First-principles data

wurtzite ZnO [P63mc], B on Zn's site, charge +1, no free-carrier scattering, 1e20 defects/cm³, averaged over directions; r²SCAN + T-matrix and Boltzmann transport (remark: this method missed its lab check on dopants that give free carriers; the defect's scattering is probably a little low); κph at T = 200 K 53.4 W/m·K; κph at T = 400 K 26.3 W/m·K; κph at T = 600 K 16.9 W/m·K
gaseous RuCp(CO)⁻, triplet, anion of: carbonyl(cyclopentadienyl)ruthenium; r²SCAN-D4//ωB97X-D3(BJ) (remark: the singlet is spin-contaminated, so the true gap is probably about twice this); S–T gap E_singlet − E_triplet (without ZPVE) 0.16 eV
6.25 cat.% Sn-doped tetragonal Hf0.5Zr0.5O2 (P42/nmc) with 1.56% uncompensated O vacancies per O site, fully relaxed, single Hf15Zr15Sn2O63 SQS; DFT-LDA (remark: the same calculation in r2SCAN+rVV10 missed its lab check); ΔE relative to the polar Pca2_1 phase 27.6 meV per formula unit
reaction Sc(N(CH3)2)* → Sc(CH3NCH2)* + H* on Al/Sc-terminated Al3Sc(111); RPBE//rev-vdW-DF2 (remark: this method puts whole depositions too far uphill); reaction energy at infinite separation of the adsorbed species 0.17 eV
gaseous ZnMe(OSiH3), name: methyl(siloxo)zinc; ωB97M-V//ωB97X-D3(BJ); O 2p contribution to the orbital from which the electron is removed in vertical ionisation 60 %; H 1s contribution to the orbital from which the electron is removed in vertical ionisation 32 %; Si 3p contribution to the orbital from which the electron is removed in vertical ionisation 4 %; RMS radius of the orbital vacated by vertical ionization 1.6 angstrom
W native oxide, modeled as a-WO3 with 4.1 OH/nm², reaction Hf(MeCp)2Me2 → Hf(MeCp)2Me* + Me* (Hf(MeCp)2Me2 = dimethylbis(methylcyclopentadienyl)hafnium), lateral cell area 1.46 nm², under 10 Pa of gas; transition-state theory on rev-vdW-DF2//r²SCAN+rVV10 (remark: this method missed its lab check on sticking probabilities; one patch of a glass that a learned potential made; with estimated vibrations); log10 k_fwd (k_fwd in s⁻¹, adsorbed reactant) at 250 °C 4.8
GaN in the flat-layer P6_3/mmc-type hexagonal structure (planarity imposed), 8.33% of cation sites occupied by Lu, film constrained in plane to the (0001) net of the wurtzite phase, equibiaxial strain -1%, alloy modeled by one Ga44Lu4N48 SQS; DFT (PBEsol) (remark: not checked against measurements); ΔE relative to the wurtzite film 538.2 meV per formula unit
quartz-type germanium(IV) oxide, H_O; r2SCAN meta-GGA; closest hydrogen–germanium distance, charge state +1 1.52 angstrom; magnitude of the H displacement from its lattice site for defect charge +1 0.16 angstrom; closest hydrogen–germanium distance, charge state -1 1.57 angstrom; magnitude of the H displacement from its lattice site for defect charge -1 0.40 angstrom
pristine C54-TiSi2(001), tetrakis(dimethylamido)hafnium adsorbed on a full inhibitor layer of butanethiol (bound by BuSH → C4H9S* + H*; 5.1 per nm²), less one molecule per cell,, surface cell area 1.57 nm²; optB88-vdW//r²SCAN+rVV10 (remark: not checked against measurements; includes a rearrangement of the surface; the slab has a lower form); molecular E_ads, negative for exothermic adsorption -0.91 eV
cyclo-CH(O)CHCHCHCHCH adsorption structure on Ir(211); r²SCAN+rVV10//rev-vdW-DF2 (remark: the same calculation in rev-vdW-DF2 missed its lab check); reaction energy to form it from the gases H2O, CH4 and H2 5.08 eV
tetragonal Rh2LaP2 [P4/nmm], after r2SCAN structural relaxation; LAK; (ρ₀λ)_a, constant mean free path 15.4 ×10⁻¹⁶ Ω m²; ρ₀λ product along c (constant mean free path approximation) 38.0 ×10⁻¹⁶ Ω m²; product of bulk resistivity and electron mean free path ρ0λ (constant λ, conductivity averaged over directions) 19.3 ×10⁻¹⁶ Ω m²
single Zn atom on freestanding 1H-WS2 monolayer with one S vacancy in the top S layer, at the top of the penetration barrier; r²SCAN+rVV10; sheet deformation energy 6.91 eV
reaction Ru(chd)(CO)3* + O* → Ru(cyclo[CH2CHCHCHCHCH])(CO)3* + OH* on Ru(0001) precovered with 5.0 O per nm², 1.59 nm² cell, chd: 1,3-cyclohexadiene; r²SCAN+rVV10//rev-vdW-DF2 (remark: the same calculation in rev-vdW-DF2 missed its lab check on clean surfaces' barriers); ΔE‡ from the separately adsorbed reactants 1.68 eV
amorphous In-Ga-Zn oxide (In:Ga:Zn = 10:1:1), O atom (bonded to 3 In; 3.54 Å from the defect) at interstitial H (charge -1; as a hydroxyl; nearest metals In at 2.6 Å, In at 2.6 Å, In at 2.8 Å, In at 2.9 Å and In at 3.0 Å); LAK on r²SCAN geometries (remark: such values missed their lab check; a learned potential made the glass; it may ionize in a larger cell; metals trap two of the electrons, and in HSE06 such forms are almost never as stable as charge +1; includes a lasting rearrangement of the glass); nuclear quadrupole coupling constant C_Q of ¹⁷O 1.42 MHz
OH-terminated amorphous Al2O3 (7.2 OH nm⁻²), reaction C3H7Cl2OSi* + H2 → C3H8Cl2OSi + H* at a full inhibitor layer of trichloro(propyl)silane (bound by Si(nPr)Cl3 + H* → SiC3H7Cl2* + HCl; 2.7 per nm²), surface cell area 1.11 nm²; optB88-vdW//r²SCAN+rVV10 (remark: r2SCAN+rVV10 missed its lab check on layers' densities and losses; one patch of a glass that a learned potential made; the slab has a lower form); activation energy from the adsorbed state 2.29 eV; ETS relative to the separated reactants 2.12 eV; energy change of reaction from isolated reactants to adsorbed products 2.08 eV; ΔE_rxn (separated reactants → separated products) 2.64 eV; energy required to desorb the gaseous product 0.57 eV
amorphous SiO2 surface with a coverage of 4.1 OH/nm², etch step (*O)3SiF + CF4(g) → (*O)2SiF2 + *OCF3 (CF4 breaking the Si-O back bond), at the Si atom initially bonded to one F (1.56 Å) and three O (1.61, 1.62, 1.63 Å), 1.63 Å bond cleaved, 1.45 nm² surface cell; HSE06-D3(BJ)//r²SCAN+rVV10 (remark: r2SCAN+rVV10 missed its lab check on barriers; one patch of a glass that a learned potential made; one site of one small amorphous model; the surface is metastable, as it has a lower form); activation barrier relative to the adsorbed reactants 3.29 eV; TS energy relative to isolated reactants 2.79 eV; activation energy of the reverse reaction 4.39 eV; overall barrier height (largest energy of any state relative to any preceding state) 3.29 eV